First-principles data

With DFT-r2SCAN, we obtain for a (10-15)-oriented WRe₂C₂ surface (space group P6₃/mmc, No. 194) a work function of 4.69 eV.

With DFT-r2SCAN, we obtain for MgGa₂SiO₆ (space group P-1, No. 2) an energy of formation of -2.57 eV per atom.